formula  space group  case  theory  remark  surface energy γ [J m⁻²]
Zr2Cd3  R-3m  (01-15) surface  PBEsol  -  1.0
Ag4PbMg13In2Te20  I-4, tetragonal  (111) surface plane  r2SCAN+rVV10  may be polar  0.5
Be3ZnGa4As4Te4  P2221, orthorhombic  (110) surface plane  r²SCAN  -  0.5
ZrGa  Cmcm  (111) surface  r²SCAN  -  1.7